DFT results

Task: estimate the SevenNet-0 (machine-learned potential) result for a neutral Zr-on-Co antisite (site 1 of 2) in Zr6Co7Al16 (Fm-3m) (29-atom cell, from the pure elements).
Answer: formation energy E_f 2.0 eV

Q: What does PET-OMat-S (machine-learned potential) give for neutral interstitial indium (In_i) in trigonal InAs (P3m1) (36-atom supercell, As-rich conditions)?
A: The formation energy E_f is 1.9 eV.

Task: estimate the PBE+D3(BJ) result for a neutral V vacancy in α-V2O5 (Pmmn) (28-atom cell, V-rich) (remark: doubtful).
Answer: formation energy E_f 10.7 eV

Q: What does PET-OMAD-S (machine-learned potential) give for a neutral copper-on-tin antisite defect (Cu_Sn) in tetragonal SnCuO2 (P4mm) (32-atom simulation cell, with respect to the elemental phases) (remark: doubtful: it includes the strain energy of another functional's geometry)?
A: The formation energy E_f is 1.9 eV.

Task: estimate the LDA result for a neutral germanium vacancy defect (Vac_Ge) in cubic SnSi3Ge4 (P-43m) (32-atom simulation cell, with respect to the elemental phases).
Answer: formation energy E_f 2.1 eV

Task: estimate the PBE result for neutral interstitial nitrogen (N_i) in rhombohedral AlCu (R-3m) (32-atom supercell, Al-rich conditions) (remark: doubtful).
Answer: formation energy E_f 0.6 eV

Task: estimate the LDA result for a neutral aluminum-on-indium antisite defect (Al_In) in hexagonal In2GaAlO6 (P-6m2) (30-atom simulation cell, with respect to the elemental phases) (remark: doubtful: it includes the strain energy of another functional's geometry).
Answer: formation energy E_f -3.1 eV

Task: estimate the r2SCAN+rVV10 result for a neutral niobium-on-vanadium antisite defect (Nb_V) in monoclinic NbVO5 (Cm) (28-atom simulation cell, with respect to the elemental phases).
Answer: formation energy E_f -1.3 eV